{"formula": "polar o-phase (Pca21) Hf0.5Zr0.5O2 (101) film with 4 layers of metal ions and vacuum on both sides", "case": "polar axis c, Hf and Zr in alternate planes, bare", "xc": "r2SCAN+rVV10", "remark": "not checked against measurements; includes the effect of the field from its faces' net charge; it may have no barrier to the lower form; only metastable", "E_rel with respect to the lowest minimum located for this film [meV per cation]": 99}